{"compound": "BaSn2Te3", "space_group": "Pmc21", "system": "neutral tellurium self-interstitial, 24-atom cell, chemical potentials of the pure elements", "method": "HSE06", "remark": "doubtful: it includes the strain energy of another functional's geometry", "formation energy [eV]": 0.95}
{"compound": "CaScSe2", "space_group": "R-3m", "system": "(10-10) face, thickness t = 4.5 Å", "method": "HSE06", "work function [eV]": 2.89}
{"compound": "Sc5GeSe5", "space_group": "C2/m", "system": "(100) face, thickness t = 5.7 Å", "method": "r2SCAN", "density of states within about 0.2 eV of the Fermi level [states/eV per atom]": 0.328}
{"compound": "Sc5SiSe4", "space_group": "I4/m", "method": "HSE06", "density of states within about 0.2 eV of the Fermi level [states/eV per atom]": 0.401}
{"compound": "Ta2NiSi2", "space_group": "C2/m", "system": "(001) surface, 8.0 Å film", "method": "r2SCAN", "work function [eV]": 4.10}
{"compound": "YScGa", "system": "(100) film, about 8 Å thick (on the ordered crystal's own axes), with Al for the outermost Ga", "method": "r2SCAN", "work function [eV]": 4.15}
{"compound": "layered perovskite Sr2RuO4", "space_group": "I4/mmm", "system": "(100) surface, 3.8 Å film", "method": "HSE06", "computed band gap [eV]": 0.00}
{"compound": "CoNi3Cu2", "space_group": "P4mm", "system": "(110) surface, 3.5 Å film", "method": "GAM", "work function [eV]": 4.56}
{"compound": "HgPH3", "space_group": "P21/m", "system": "2D sheet, 1L", "method": "HISS+SOC", "computed band gap [eV]": 3.00}
{"compound": "YRh3Cu2", "space_group": "P6/mmm", "system": "hafnium substitutional on yttrium, site fraction 1/6", "method": "PBEsol", "density of states within about 0.4 eV of the Fermi level [states/eV per atom]": 0.930}
{"compound": "Mn4AlC2As", "space_group": "P-6m2", "system": "(11-20) surface, 4.4 Å film", "method": "PBEsol", "work function [eV]": 4.61}
{"compound": "ZrCuGe", "space_group": "P4/nmm", "system": "(001) face, thickness t = 13.3 Å", "method": "BEEF-vdW", "work function [eV]": 3.49}
{"compound": "Ca2Au10AlGa", "space_group": "P-4m2", "method": "r2SCAN", "volume [Å³/atom]": 19.0}
{"compound": "Zn2SeMoO7", "space_group": "P21", "system": "As substituting for O (site 6 of 7), 1 in 28", "method": "r²SCAN+D3(BJ)", "net spin moment of the cell [μB]": 1, "largest spin moment on one atom [μB]": 0.409}
{"compound": "BaSn2F5I", "space_group": "Pmma", "system": "sulfur substitutional on fluorine (site 3 of 3), site fraction 1/20", "method": "HSE06", "computed widest gap near the Fermi level [eV]": 2.696, "computed gap between filled and empty levels [eV]": 0.418, "largest spin moment on one atom [μB]": 0.150}
{"compound": "Hf2TiGeO8", "space_group": "P2/m", "system": "neutral vacancy on the oxygen sublattice (next to 1 Hf and 2 Ti), supercell of 24 atoms", "method": "r2SCAN", "mean outward shift of the defect site's first shell of neighbours [Å]": 0.145, "largest shift of a host atom [Å]": 0.160}
{"compound": "ZnVAlO4", "space_group": "Imma", "system": "neutral V-on-Zn antisite, 28-atom cell", "method": "SOGGA", "density of states within about 0.4 eV of the Fermi level [states/eV per atom]": 0.452, "spin polarisation near the Fermi level [%]": 54.19, "net spin moment of the cell [μB]": 9.02, "largest spin moment on one atom [μB]": 1.953}
{"compound": "Zn2VO4", "space_group": "Imma", "system": "lithium substitutional on zinc (4-fold site), site fraction 1/8", "method": "r²SCAN+D3(BJ)-ATM", "substitution energy [eV]": -0.73}
{"compound": "Ag3SnSe3", "space_group": "R-3", "system": "germanium substitutional on tin, site fraction 1/4", "method": "HSE06", "remark": "doubtful: the cells may differ in a second way, such as a distortion that only some of them made, so their differences needn't come from the stated change", "density of states within about 0.4 eV of the Fermi level [states/eV per atom]": 0.078}
{"compound": "Fe2MnSnN", "space_group": "P4/mmm", "method": "PET-OMat-S (machine-learned potential)", "shear modulus (Hill average) [GPa]": 55.74, "Young's modulus (Hill average) [GPa]": 135.8, "elastic constant C11 [GPa]": 179.9, "elastic constant C12 [GPa]": 59.12, "elastic constant C13 [GPa]": 31.37, "elastic constant C33 [GPa]": 133.2}
{"compound": "Li2InAlSe4", "space_group": "I-42m", "system": "titanium substitutional on indium, site fraction 1/4", "method": "r²SCAN+rVV10", "substitution energy [eV]": -0.69}
{"compound": "KCrS2", "space_group": "P-3m1", "system": "(11-20) surface, 7.2 Å film", "method": "HSEsol", "ionization energy [eV]": 4.31}
{"compound": "ordered CoSn0.5Ge0.5", "space_group": "P21/c", "method": "r2SCAN", "bulk modulus [GPa]": 144}
{"compound": "LiPVO4F", "space_group": "P-1", "system": "tin substitutional on phosphorus, site fraction 1/4", "method": "r²SCAN-L", "computed widest gap near the Fermi level [eV]": 1.229, "computed gap between filled and empty levels [eV]": 0.307}